DFT results

Calculations on the gas-phase ion-pair formation e⁻ + B(allyl)Cl2 → B(allyl)Cl⁺ + Cl⁻ + e⁻ with CCSD(T)//ωB97X-D3(BJ) (remark: not checked against measurements) yield a 0 K thermochemical threshold energy of 8.30 eV. Calculations on the gas-phase dissociative ionization e⁻ + ZnMe(NSi2H6) → Zn(NSi2H6) + CH3⁺ + 2 e⁻ with r2SCAN-D4//ωB97X-D3(BJ) (remark: not checked against measurements) yield a 0 K thermochemical threshold energy of 13.20 eV. With ωB97M-V//ωB97X-D3(BJ), we obtain for the dissociation of an isolated NbO₂F molecule into NbOF and O⁻ upon capture of a free electron (remark: not checked against measurements) a 0 K thermochemical threshold energy of 5.21 eV. With PBE0-D3(BJ)//ωB97X-D3(BJ), we obtain for the reaction AsO₂(OH)(g) + e⁻ → AsO₂⁺(g) + OH⁻(g) + e⁻ (remark: not checked against measurements) a 0 K thermochemical threshold energy of 12.19 eV. Calculations on the gas-phase dissociative electron attachment e⁻ + SnF4(NCMe) → SnF3(NCMe)⁻ (as loosely held pieces) + F (NCMe: acetonitrile) with r2SCAN-D4//ωB97X-D3(BJ) (remark: not checked against measurements) yield a 0 K thermochemical threshold energy of 0.61 eV. Calculations on the gas-phase dissociative ionization e⁻ + Y(MeCp)2 → Y(MeCp)⁺ + MeCp + 2 e⁻ with B2GP-PLYP-D3(BJ)//ωB97X-D3(BJ) (remark: not checked against measurements) yield a 0 K thermochemical threshold energy of 9.60 eV. With PBE0-D3(BJ)//ωB97X-D3(BJ), we obtain for the gas-phase dissociative electron attachment e⁻ + Ta(SiMe3)F4 → Ta(SiMe3)F3 + F⁻ (remark: not checked against measurements) a 0 K thermochemical threshold energy of 2.75 eV. Calculations on the dissociation of an isolated RhCl₂(OH) molecule into RhCl(OH) and Cl⁻ upon capture of a free electron with CCSD(T)//ωB97X-D3(BJ) (remark: not checked against measurements; some of this molecule's thresholds have a large triples correction; a ground state's spin is unsure) yield a 0 K thermochemical threshold energy of -1.12 eV. With ωB97M-V//ωB97X-D3(BJ), we obtain for the gas-phase dissociative electron attachment e⁻ + (SiMeCl2)2 → CH3SiClSiCl2CH3 + Cl⁻ (parent molecule: 1,1,2,2-tetrachloro-1,2-dimethyldisilane) (remark: not checked against measurements) a 0 K thermochemical threshold energy of 1.20 eV. Calculations on the gas-phase dissociative electron attachment e⁻ + GeCl(NMe2) → Ge(NMe2)⁻ + Cl with r2SCAN-D4//ωB97X-D3(BJ) (remark: not checked against measurements; a ground state's spin is unsure) yield a 0 K thermochemical threshold energy of 3.77 eV. With r2SCAN-D4//ωB97X-D3(BJ), we obtain for e + Co(OAc) → Co+ + OAc- + e (ion-pair production, gas phase) (remark: not checked against measurements) a 0 K thermochemical threshold energy of 8.64 eV. With CCSD(T)//ωB97X-D3(BJ), we obtain for the gas-phase dissociative electron attachment e⁻ + TaCl(NMe2) → Ta(NMe2)⁻ + Cl (remark: not checked against measurements; a ground state's spin is unsure) a 0 K thermochemical threshold energy of 4.75 eV. Calculations on the gas-phase dissociative ionization e⁻ + AlEt2Cl → AlEtCl⁺ + C2H5 + 2 e⁻ with B2GP-PLYP-D3(BJ)//ωB97X-D3(BJ) (remark: not checked against measurements) yield a 0 K thermochemical threshold energy of 10.00 eV. Calculations on the gas-phase dissociative ionization e⁻ + SbH2(vinyl) → SbH2⁺ + C2H3 + 2 e⁻ with CCSD(T)//ωB97X-D3(BJ) (remark: not checked against measurements) yield a 0 K thermochemical threshold energy of 11.31 eV. With CCSD(T)//ωB97X-D3(BJ), we obtain for the gas-phase dissociative electron attachment e⁻ + GaH2Me → GaH2⁻ + CH3 (remark: not checked against measurements) a 0 K thermochemical threshold energy of 2.05 eV. With ωB97M-V//ωB97X-D3(BJ), we obtain for the gas-phase dissociative ionization e⁻ + InMeF(dmp) → InF(dmp) + CH3⁺ + 2 e⁻ (dmp: 3-dimethylaminopropyl) (remark: not checked against measurements) a 0 K thermochemical threshold energy of 12.54 eV. With CCSD(T)//ωB97X-D3(BJ), we obtain for the gas-phase dissociative electron attachment e⁻ + AlMe2(SMe) → AlMe2 + SMe⁻ (remark: not checked against measurements) a 0 K thermochemical threshold energy of 2.17 eV. Calculations on the dissociation of an isolated RuF₃ molecule into RuF₂ and F⁻ upon capture of a free electron with B2GP-PLYP-D3(BJ)//ωB97X-D3(BJ) (remark: not checked against measurements) yield a 0 K thermochemical threshold energy of -0.25 eV. With r2SCAN-D4//ωB97X-D3(BJ), we obtain for the gas-phase dissociative electron attachment e⁻ + EtCOMe → CH3CO + C2H5⁻ (parent molecule: 2-butanone) (remark: not checked against measurements) a 0 K thermochemical threshold energy of 3.67 eV. Calculations on the gas-phase dissociative electron attachment e⁻ + HiPr-fmd → (CH3)2CHNCHNH⁻ + iPr (parent molecule: N,N'-diisopropylformamidine) with r2SCAN-D4//ωB97X-D3(BJ) (remark: not checked against measurements) yield a 0 K thermochemical threshold energy of 1.25 eV. With ωB97M-V//ωB97X-D3(BJ), we obtain for the gas-phase dissociative ionization e⁻ + SiEt(OMe)3 → Si(OMe)3⁺ + C2H5 + 2 e⁻ (remark: not checked against measurements) a 0 K thermochemical threshold energy of 9.99 eV. Calculations on the gas-phase dissociative electron attachment e⁻ + BH3(SMe2) → BH2(SMe2)⁻ (as loosely held pieces) + H with CCSD(T)//ωB97X-D3(BJ) (remark: not checked against measurements) yield a 0 K thermochemical threshold energy of 2.42 eV. With r2SCAN-D4//ωB97X-D3(BJ), we obtain for the gas-phase dissociative electron attachment e⁻ + CH2SiMe3 → CH3Si(CH2)CH3 + CH3⁻ (parent molecule: trimethylsilylmethyl radical) (remark: not checked against measurements) a 0 K thermochemical threshold energy of 2.41 eV. With B2GP-PLYP-D3(BJ)//ωB97X-D3(BJ), we obtain for the gas-phase DEA channel InCl₂(OH) + e⁻ → InCl₂ + OH⁻ (remark: not checked against measurements) a 0 K thermochemical threshold energy of 1.70 eV. With CCSD(T)//ωB97X-D3(BJ), we obtain for the dissociation of an isolated PtBr₃ molecule into PtBr₂ and Br⁻ upon capture of a free electron (remark: not checked against measurements) a 0 K thermochemical threshold energy of -1.74 eV. Calculations on the gas-phase ion-pair formation e⁻ + AsH(vinyl) → As(vinyl)⁺ + H⁻ + e⁻ with ωB97M-V//ωB97X-D3(BJ) (remark: not checked against measurements) yield a 0 K thermochemical threshold energy of 10.34 eV. With ωB97M-V//ωB97X-D3(BJ), we obtain for the gas-phase ion-pair formation e⁻ + InMe(OH)2 → InMe(OH)⁺ + OH⁻ + e⁻ (remark: not checked against measurements) a 0 K thermochemical threshold energy of 8.69 eV. Calculations on the gas-phase dissociative electron attachment e⁻ + HfCpBr2 → HfCpBr + Br⁻ with ωB97M-V//ωB97X-D3(BJ) (remark: not checked against measurements; a ground state's spin is unsure; spin-contaminated) yield a 0 K thermochemical threshold energy of 1.21 eV. With PBE0-D3(BJ)//ωB97X-D3(BJ), we obtain for the gas-phase dissociative electron attachment e⁻ + PPhCl2 → PCl2 + Ph⁻ (remark: not checked against measurements) a 0 K thermochemical threshold energy of 2.38 eV. With PBE0-D3(BJ)//ωB97X-D3(BJ), we obtain for the gas-phase dissociative electron attachment e⁻ + W(NtBu)2 → W(NtBu)⁻ + NtBu (remark: not checked against measurements) a 0 K thermochemical threshold energy of 4.72 eV. With r2SCAN-D4//ωB97X-D3(BJ), we obtain for the dissociation of an isolated SeF₂ molecule into SeF and F⁻ upon capture of a free electron (remark: not checked against measurements) a 0 K thermochemical threshold energy of 0.28 eV. Calculations on the polar dissociation of an isolated NbOBr molecule to NbO⁺ and Br⁻ by electron impact with ωB97M-V//ωB97X-D3(BJ) (remark: not checked against measurements) yield a 0 K thermochemical threshold energy of 7.62 eV.